Calculated properties

- In3Ga8Sn3 (Immm): DFT-r2SCAN enthalpy of formation 0.12 eV per atom
- Ir3Ni7 (C2/m): DFT-r2SCAN enthalpy of formation 0.04 eV per atom
- MgO (P3m1): DFT-r2SCAN enthalpy of formation -2.84 eV per atom; vs lab value: MgO (periclase, Fm-3m): formation enthalpy = -601.24 kJ/mol (298.15 K)
- Ca2ScZrSb4 (P2/m): r2SCAN+rVV10 enthalpy of formation -1.03 eV per atom
- Pr2Ce3LaN6 (C2/m): DFT-r2SCAN enthalpy of formation -1.62 eV per atom
- C12H8Cl6O2 (P-1): r2SCAN+rVV10 enthalpy of formation -0.20 eV per atom
- Cs3GaU3S8 (R-3m): r2SCAN+rVV10 enthalpy of formation -1.56 eV per atom
- Zn2Ag2Y3 (C2/m): DFT-r2SCAN enthalpy of formation -0.30 eV per atom